At the RPBE//rev-vdW-DF2 level, the surface reaction CH$_2$CHO(ads) + O(ads) → CH$_2$CO(ads) + OH(ads) on Mo(110) shows an E$_{TS}$ − E$_{IS}$, with the reactants adsorbed separately as the initial state of 1.64 eV.
According to RPBE//rev-vdW-DF2, the reaction CH* → C* + H* on Mo/Si-terminated tetragonal MoSi2(110) has an activation energy from the adsorbed reactant of 1.73 eV.
According to binary-encounter-Bethe (BEB) theory on Hartree-Fock orbitals with an ωB97M-V threshold, gaseous TiCl4(SMe2) (name: tetrachloro(dimethyl sulfide)titanium) (remark: not checked against measurements; Hartree-Fock's electronic state may differ from DFT's) has a peak electron-impact total ionization cross section (TICS) of 23.7 Å² and a peak position of the electron-impact ionization cross section of 72 eV.
According to DD-RSH-CAM, Te-site H in 2H-molybdenum ditelluride has a d$_{NN}$(H–Mo) at q = +1 of 2.08 angstrom, an off-centre displacement of the H atom at charge +1 of 0.94 angstrom, a d$_{NN}$(H–Mo) at q = 0 of 1.89 angstrom, an off-centre displacement of the H atom at charge 0 of 1.08 angstrom, a d$_{NN}$(H–Mo) at q = -1 of 1.94 angstrom and an off-centre displacement of the H atom at charge -1 of 1.07 angstrom.
At the r2SCAN+rVV10 level, the reaction O-H* + CoCp2 → O-Co(C5H5)* + CpH (CoCp2 = bis(cyclopentadienyl)cobalt) at a full inhibitor layer of bis(dimethylamino)dimethylsilane (bound by SiMe2(NMe2)2 + H* → SiC4H12N* + C2H7N; 2.1 per nm²) on a-SiO$_2$ with a surface OH coverage of 4.1 per nm² (1.45 nm² cell) (remark: one patch of a glass that a learned potential made; the slab has a lower form) shows a Bader charge of the reacting O atom at the transition state of -1.44 e, a Bader charge of the reacting H atom at the transition state of 0.46 e, a Bader charge of the reacting Co atom at the transition state of 0.90 e and a Bader charge of the reacting C atom at the transition state of -0.20 e.
At the rev-vdW-DF2 level, Ti(NH)F adsorbed on the N/Ti-terminated TiN(100) surface shows a d_N–H of the adsorbed species of 1.02 angstrom.
According to ωB97M-V/SMD//B3LYP-D4, OH⁻ attack on a Ga(OH)$_2$(H$_2$O)-AsH$_2$ cluster representing GaAs with Ga–As bond rupture in aqueous medium (no further explicit waters, etchant at 1 mol/L, hydrolysis) (remark: this method missed its lab check; includes the metal's uptake of water; the metal may hold too few waters; with so few waters the separated reactants lie too high, so the etchant seems too reactive) has a Gibbs free energy of the reactant complex relative to the separated reactants at 25 °C of -87.9 kJ/mol, a ΔG‡ of the first step (concerted Ga–O formation and Ga–As cleavage) measured from the separated reactants at 25 °C of 0.5 kJ/mol, a Gibbs energy of the intermediate relative to the separated reactants (with the bond broken and no new group other than water on the metal, 25 °C) of -16.7 kJ/mol and a product-complex free energy at 25 °C, referenced to the free reactants of -91.1 kJ/mol.
According to r2SCAN+rVV10, single Ru adatom on a free-standing pristine 1H-WSe$_2$ monolayer (where it lands, in a periodic sheet of 81 atoms) has a HOMO energy relative to the vacuum level on the atom's side of -4.79 eV and a LUMO level, with the atom-side vacuum level as zero of -3.89 eV.
According to DFT-LDA, t-phase ZrO$_2$ (space group P42/nmc) with 12.5 cation% Si (stress-free, one quasi-random Zr28Si4O64 cell) (remark: the same calculation in r2SCAN+rVV10 missed its lab check; the tetragonal cell is distorted, and is tetragonal only on average) has a mean strain-clamped static permittivity, electronic plus ionic of 27.3, a lowest principal static κ at fixed strain of 19.6, an intermediate principal clamped static permittivity ε^S of 30.1 and a largest principal static dielectric constant at fixed strain of 32.2.
At the HSE level, Er-doped, O-deficient tetragonal Hf$_{0.5}$Zr$_{0.5}$O$_2$ (P42/nmc) with Er on 18.8% of cation sites and compensating vacancies on 4.69% of O sites (stress-free, one quasi-random Hf13Zr13Er6O61 cell) (remark: not checked against measurements; the tetragonal cell is distorted, and is tetragonal only on average; nearer to cubic than to tetragonal) shows a pseudocubic lattice parameter, shortest axis of 5.128 angstrom, an intermediate axis length of the pseudocubic unit cell of 5.138 angstrom and a maximum pseudocubic lattice parameter of 5.139 angstrom.
According to rev-vdW-DF2//r2SCAN+rVV10, W(NtBu)2(NMe2)2 adsorbed on Si(111), with one CH3 on each top Si atom (coverage 0.65 per nm², intact) (remark: not checked against measurements) has an adsorption energy, negative when adsorption is favourable of -0.58 eV.
At the ωB97M-V//ωB97X-D3(BJ) level, gaseous SnMe3(NH2) (name: amidotrimethyltin) (remark: the ion is at best metastable) shows a Sn 5p character of the excess-electron orbital in the relaxed anion of 35 %, a Sn 5s character of the excess-electron orbital in the relaxed anion of 16 %, a N 2p character of the excess-electron orbital in the relaxed anion of 16 %, a C 2p character of the excess-electron orbital in the relaxed anion of 9 %, a H 1s character of the excess-electron orbital in the relaxed anion of 6 % and a C 2s character of the excess-electron orbital in the relaxed anion of 4 %.
According to RPBE-D3//r2SCAN+rVV10, SiHCl$_3$ adsorbed on a β-Si$_3$N$_4$(0001) surface terminated with 6.0 NH$_2$ nm⁻² and 6.0 NH nm⁻² (coverage 0.67 per nm², intact) (remark: not checked against measurements) has an adsorption energy, negative when adsorption is favourable of -0.63 eV.
According to r²SCAN, an O atom (bonded to 2 Ga and 1 Zn; 2.84 Å from the defect) at interstitial H (charge -1; as a hydroxyl; nearest metals Zn at 2.6 Å, In at 2.7 Å, In at 2.7 Å, Ga at 3.0 Å and Ga at 3.3 Å) in low-density amorphous InGaZnO$_4$ (5.24 g/cm³) (remark: not checked against measurements; a learned potential made the glass; metals trap two of the electrons, and in HSE06 such forms are almost never as stable as charge +1; includes a lasting rearrangement of the glass; without the cell's charged background, about 0.2 eV higher per unit of positive charge; with the core hole its sign may differ) has an O 1s binding energy shift in the initial-state approximation, relative to the O mean in the pristine film of 0.04 eV and a defect-induced initial-state shift in the O 1s binding energy of the same atom of 0.23 eV.
At the B3LYP-D4/C-PCM level, the first transition state in the aqueous cleavage of the Si-O bond of SiH3-OH by H3PO4 (3 further explicit waters, etchant at 1 mol/L, associative path; at this point: Si-O forms and 2 H transfers) shows an interatomic distance r(Si-O) for the bond to the departing group of 1.793 angstrom, an imaginary frequency magnitude of 407 cm-1, a length of the partially formed Si-O bond of 2.050 angstrom and a forming bond–leaving group bond angle of 174 °.
At the r2SCAN+rVV10 level, SiH$_4$ at the OH-terminated 4H-SiC(0001) surface, one OH per topmost Si (coverage 1.02 per nm², intact) (remark: an idealized termination) shows an adsorption-induced deformation energy of the surface of 0.00 eV, an adsorbate preparation energy of 0.00 eV, an interaction energy of adsorbate and substrate frozen in their adsorbed geometries of -0.20 eV, a nonlocal dispersion contribution to the adsorption energy of -0.13 eV, a ΔZPE of adsorption of 0.04 eV and a largest harmonic wavenumber of the adsorbed species of 2243 cm-1.